cubic Ga₄Sb₃P in P-43m by PBE+D3 => incompressibility 53 GPa
MgSn5O6 in Pmm2 by SevenNet-l3i5+D3(BJ) (machine-learned potential) => incompressibility 36 GPa
monoclinic Ir₃TeSe₅ in Cm by PET-MAD-S 1.6 (machine-learned potential) => incompressibility 92 GPa
cubic Mg₄SnSiO₈ in F-43m by SevenNet-0 (machine-learned potential) => incompressibility 144 GPa
MnFePtNi in P4mm by MACE-MPA-0 (machine-learned potential) => incompressibility 178 GPa
FeCoSi4 in R-3m by MACE-MPA-0 (machine-learned potential) => incompressibility 163 GPa
HfZrAl6 in I4mm by GGA-PBEsol => incompressibility 110 GPa
Mg2Zn2SiGeO8 in Cm by rigid-ion Morse (force field) => incompressibility 105 GPa
orthorhombic Si₂SnGe in Pmm2 by DFT-LDA => incompressibility 74 GPa
MoCrAl in I4mm by GGA-PBEsol => incompressibility 197 GPa
monoclinic SiGeN₂O in P2₁ by r²SCAN => incompressibility 103 GPa
HgMnO3 in Pm-3m by GGA-PBE => incompressibility 177 GPa